Computed values

* [Fe(C₃H₄N₂)₂(H₂O)₄]³⁺(aq) + C₃H₄N₂(aq) ⇌ [Fe(C₃H₄N₂)₃(H₂O)₃]³⁺(aq) + H₂O, ligand, in any protonation state: imidazole: r²SCAN-D4/SMD//B3LYP-D4 with 12 explicit outer waters (remark: the same calculation in ωB97M-V/SMD missed its lab check; the method's mean absolute error on like measurements is 2.9 log units) log10 of the stability constant at 25 °C 0.9
* formation of [Au(NH₂OH)₂]⁺ from [Au(NH₂OH)(H₂O)]⁺ and NH₂OH in aqueous solution with release of H₂O, ligand, in any protonation state: hydroxylamine: ωB97M-V/SMD//B3LYP-D4 with no outer waters (remark: this method missed its lab check; the method's mean absolute error on like measurements is 9.3 log units) log10 of the stability constant at 25 °C 8.7, standard free energy of reaction (ΔG°_r, 25 °C) -49.8 kJ mol⁻¹
* [Fe(H₂O)₆]³⁺ + C₅H₁₀NO₂S⁻ ⇌ [Fe(C₅H₁₁NO₂S)(OH)(H₂O)₄]²⁺ + H₂O in water, ligand, in any protonation state: L-methioninate: ωB97M-V/C-PCM//B3LYP-D4 with no outer waters (remark: the same calculation in ωB97M-V/SMD missed its lab check) log10 of the stability constant at 25 °C 35.5
* the aqueous equilibrium [CeF(H2O)7]³⁺ + F⁻ ⇌ [CeF2(H2O)7]²⁺: PBE0-D3(BJ)/SMD//B3LYP-D4 with no outer waters (remark: the same calculation in ωB97M-V/SMD missed its lab check; the method's mean absolute error on like measurements is 10.0 log units) log10 of the stability constant at 25 °C 22.7
* [Y(C₂H₃O₂)(H₂O)₆]²⁺ + C₂H₃O₂⁻ = [Y(C₂H₃O₂)₂(H₂O)₅]⁺ + H₂O (aqueous), ligand, in any protonation state: acetate: ωB97M-V/SMD//B3LYP-D4 with 12 explicit outer waters (remark: this method missed its lab check; the method's mean absolute error on like measurements is 2.5 log units) log10 of the stability constant at 25 °C 1.5, standard free energy of reaction (ΔG°_r, 25 °C) -8.6 kJ mol⁻¹
* aqueous-phase ligand substitution [Cu(H₂O)₆]²⁺ + C₆H₈N₃O₂⁻ → [Cu(C₆H₈N₃O₂)(H₂O)₄]⁺ + 2 H₂O, ligand, in any protonation state: L-histidinate: LC-ωPBE-D3(BJ)/SMD//B3LYP-D4 with no outer waters (remark: the same calculation in ωB97M-V/SMD missed its lab check; the method's mean absolute error on like measurements is 10.4 log units) log10 of the stability constant at 25 °C 25.1
* ligand-exchange equilibrium [Ce(H₂O)₈]³⁺ + C₃H₆NO₃⁻ ⇄ [Ce(C₃H₆NO₃)(H₂O)₆]²⁺ + 2 H₂O in aqueous medium, ligand, in any protonation state: L-serinate: r²SCAN-D4/SMD//B3LYP-D4 with 12 explicit outer waters (remark: the same calculation in ωB97M-V/SMD missed its lab check; the method's mean absolute error on like measurements is 2.9 log units; Ce's f orbital was held fixed, which can move it by several kJ/mol) log10 of the stability constant at 25 °C 7.1
* aqueous complexation of [Cu(H₂O)₆]²⁺ by C₆H₆NO₆³⁻ yielding [Cu(C₆H₆NO₆)(H₂O)₂]⁻ plus 4 H₂O, ligand, in any protonation state: nitrilotriacetate: ωB97M-V/SMD//B3LYP-D4 with no outer waters (remark: this method missed its lab check; the method's mean absolute error on like measurements is 9.3 log units) log10 of the stability constant at 25 °C 34.5, standard free energy of reaction (ΔG°_r, 25 °C) -197.1 kJ mol⁻¹
* aqueous-phase ligand substitution [Cu(H₂O)₆]²⁺ + C₅H₈NO₂⁻ → [Cu(C₅H₈NO₂)(H₂O)₃]⁺ + 3 H₂O, ligand, in any protonation state: L-prolinate: PBE0-D3(BJ)/SMD//B3LYP-D4 with 12 explicit outer waters (remark: the same calculation in ωB97M-V/SMD missed its lab check; the method's mean absolute error on like measurements is 3.3 log units) log10 of the stability constant at 25 °C 15.0
* aqueous equilibrium [Y(H₂O)₈]³⁺ + C₁₀H₁₂N₂O₈⁴⁻ ⇌ [Y(C₁₀H₁₂N₂O₈)(H₂O)₂]⁻ + 6 H₂O, ligand, in any protonation state: ethylenediaminetetraacetate: LC-ωPBE-D3(BJ)/SMD//B3LYP-D4 with no outer waters (remark: the same calculation in ωB97M-V/SMD missed its lab check; the method's mean absolute error on like measurements is 10.4 log units) log10 of the stability constant at 25 °C 52.4